Computed values

Within r2SCAN+rVV10, a Ga4GeO8 (001) [C2/m]/TiO2 (100) [P42/mnm] stack is found to have a work of separation of 1.25 J/m², a shortest distance across of 1.89 Å and an interface dipole of 0.409 eV. Within r2SCAN+rVV10, Re (0001)/Ta-terminated TaN (0001) (tungsten carbide type) is found to have a work of separation of 6.16 J/m², a work of adhesion (at most twice the metal's surface energy) of 6.16 J/m², a contact angle of 22.9 degrees and a spacing of 2.35 Å. Within r2SCAN+rVV10, Au (001)/thortveitite-type Sc2Si2O7 (110) (remark: this method failed a lab check: a work of adhesion's change between two substrates) is found to have a work of separation of 0.590 J/m², a work of adhesion (at most twice the metal's surface energy) of 0.594 J/m² and a contact angle of 125 degrees. Within r2SCAN+rVV10, R-3m Bi2Te3(0001) on R-3m Sb2Te3(0001) is found to have a work of separation of 0.322 J/m², a shortest distance across of 3.94 Å and an interface dipole of -0.00526 eV.